| Compound | Symmetry | Functional | Work function [eV] |
|---|---|---|---|
| OsLa2SiAs (0 0 1) | P4/nmm | r²SCAN | 2.20 |